## trigonal CdZnSe₂ (P3m1)
PBE results
hole eff. mass (directional harmonic avg.): 0.211 mₑ

## CaSrZr2O6 (P4/mmm)
mBJ results
remark: doubtful
hole eff. mass (directional harmonic avg.): 1.509 mₑ

## trigonal Mg₄GeSiO₈ (P3m1), ε = +1.6% along [0001], all other strain components zero
PBEsol results
hole eff. mass (directional harmonic avg.): 3.781 mₑ
strain-induced change in total energy: 2.581 meV atom⁻¹
stress along the uniaxial loading direction (positive for tension): 5.194 GPa

## TiSi3O8 (P-4m2), +1% uniaxial strain along [001]
PBEsol results
remark: doubtful
hole eff. mass (directional harmonic avg.): 1.538 mₑ

## trigonal Ba₂SrZr₃O₉ (P-3m1)
PBE results
remark: doubtful
hole eff. mass (directional harmonic avg.): 1.248 mₑ

## monoclinic La₃YO₆ (Pm), (001)-plane biaxial strain: -0.5%
BLYP results
remark: doubtful
hole eff. mass (directional harmonic avg.): 2.574 mₑ

## rhombohedral Zr₅SiN₈ (R-3m)
PBEsol results
remark: doubtful
hole eff. mass (directional harmonic avg.): 0.595 mₑ

## tetragonal NaLaHf₂O₆ (P4/mmm), at 3 GPa
PBE results
remark: doubtful
hole eff. mass (directional harmonic avg.): 1.661 mₑ

## PbSc2Te4 (I-4m2), at 3 GPa
PBEsol results
remark: doubtful: the gap is so narrow that the bands may be inverted
hole eff. mass (directional harmonic avg.): 0.511 mₑ

## CdSnS2 (P-6m2)
rev-vdW-DF2 results
remark: doubtful: the gap is so narrow that the bands may be inverted
hole eff. mass (directional harmonic avg.): 1.028 mₑ

## rhombohedral Pb₄SSe₂Te (R3m), ε_biax = +1% in the (0001) plane, all other strains zero
LDA results
remark: doubtful
hole eff. mass (directional harmonic avg.): 0.126 mₑ

## monoclinic MgSiO₃ (C2/m), (001)-plane biaxial strain: +1%
LDA results
remark: doubtful
hole eff. mass (directional harmonic avg.): 6.419 mₑ

## Cs2LiGaH4F2 (C2/m)
PBEsol results
remark: doubtful
hole eff. mass (directional harmonic avg.): 0.911 mₑ

## rhombohedral AlSc₃O₆ (R3), uniaxially strained by -1.5% along [0001]
AM05 results
hole eff. mass (directional harmonic avg.): 1.242 mₑ

## wurtzite CuCl
r2SCAN results
hole eff. mass (directional harmonic avg.): 1.177 mₑ
observed: CuCl (F-43m): hole mass = 2 m_e (from emission band temperature shift, exciton-electron collision emission)

## tetragonal HfSiO₄ (P-4m2)
vdW-DF-C09 results
hole eff. mass (directional harmonic avg.): 2.977 mₑ

## tetragonal Sr₂HfTiO₆ (P4/mmm), uniaxially strained by +1% along [100]
PBE+U results
remark: doubtful
hole eff. mass (directional harmonic avg.): 1.238 mₑ

## rhombohedral CaAl₂ZrO₆ (R32)
PBE results
hole eff. mass (directional harmonic avg.): 0.982 mₑ

## monoclinic Ag₃Cu₅O₄ (Cm), uniaxially strained by +1.6% along [001]
PBEsol results
remark: doubtful: the gap is so narrow that the bands may be inverted
hole eff. mass (directional harmonic avg.): 0.514 mₑ

## rhombohedral InGa₂AlO₆ (R3), ε_biax = +3% in the (0001) plane, all other strains zero
PBE results
remark: doubtful
hole eff. mass (directional harmonic avg.): 1.633 mₑ

## orthorhombic SrLuCuS₃ (Cmcm)
r²SCAN+rVV10 results
hole eff. mass (directional harmonic avg.): 0.678 mₑ

## LaSb5O12 (R-3m)
PBEsol results
remark: doubtful
hole eff. mass (directional harmonic avg.): 1.640 mₑ

## InGaN2 (P3m1), +1.2% biaxial strain in the (0001) plane
PBEsol results
remark: doubtful: the gap is so narrow that the bands may be inverted
hole eff. mass (directional harmonic avg.): 0.126 mₑ

## trigonal W₄S₃Se₅ (P3m1), uniaxially strained by +0.75% along [0001]
LDA results
hole eff. mass (directional harmonic avg.): 0.712 mₑ

## Sn2GeSiO8 (C2)
PBE results
remark: doubtful
hole eff. mass (directional harmonic avg.): 3.944 mₑ

## Na3V6N11 (P4bm)
r²SCAN+rVV10 results
hole eff. mass (directional harmonic avg.): 1.621 mₑ

## trigonal ScInAlN₃ (P3m1), ordering with P3m1 symmetry, 25% of pairs unlike
PBEsol results
hole eff. mass (directional harmonic avg.): 0.837 mₑ
G_VRH: 127.8 GPa
aggregate Young's modulus Y (VRH): 319.6 GPa
highest Γ-point phonon frequency of the simulation cell: 707.6 cm⁻¹
ΔE relative to the P-3m1 ordered structure (33% unlike pairs): -3.756 meV atom⁻¹
VRH Poisson's ratio: 0.250

## Pb2ZrSnO6 (Cm)
mBJ results
hole eff. mass (directional harmonic avg.): 0.807 mₑ

## Na2PdC2 (P-3m1), -2% biaxial strain in the (0001) plane
GLLB-SC results
remark: doubtful
hole eff. mass (directional harmonic avg.): 0.820 mₑ

## rhombohedral LiAgTa₂O₆ (R3), (0001)-plane biaxial strain: -1.5%
PBEsol results
remark: doubtful
hole eff. mass (directional harmonic avg.): 1.703 mₑ

## tetragonal Na₂TaNbO₆ (P4/m)
PBEsol results
remark: doubtful
hole eff. mass (directional harmonic avg.): 1.651 mₑ

## orthorhombic AgNO₂ (Imm2), uniaxially strained by -1.2% along [100]
r²SCAN+D3(BJ) results
hole eff. mass (directional harmonic avg.): 1.573 mₑ
strain-induced change in total energy: 0.135 meV atom⁻¹
stress along the uniaxial loading direction (positive for tension): -0.287 GPa